First-principles data

crystal; space group; system; theory; calculated band gap [eV]
NiMn3Te4; C2/m; -; LDA; 0.00
orthorhombic SiCO4; Cmmm; at 2 gigapascals; HSE06@PBE; 4.31